Computed values

MoW3S8, sheet by Stillinger-Weber (force field) (remark: doubtful: the cell and its end members may not have kept one structure) -> mixing energy relative to isostructural MoS2 and WS2 sheets 0.053 meV per atom
ordered Mo0.75W0.25S2, sheet by PET-OMAD-S+D3(BJ) (machine-learned potential) (remark: doubtful: the cell and its end members may not have kept one structure) -> mixing energy relative to isostructural MoS2 and WS2 sheets -2.886 meV per atom